We ran PBEsol on As1 Au2 Cs3 P1 Rb1 in Pm, no. 6 and found that its bulk modulus is 19 GPa. We ran rVV10 on Bi1 I1 Zn1 in Cmcm, no. 63 and found that its calculated band gap is 0.00 eV.